Calculated properties

| compound | symmetry | system | method | average DOS within approximately ±0.4 eV of the Fermi level [states/eV per atom] |
|---|---|---|---|---|
| Ca5Pb3 | P63/mcm | - | DFT-HSE06 | 0.512 |
| orthorhombic Y5Pd2Ag | Fmmm | neutral Y vacancy (3-fold site), periodic cell with 32 atoms | optB88-vdW | 1.142 |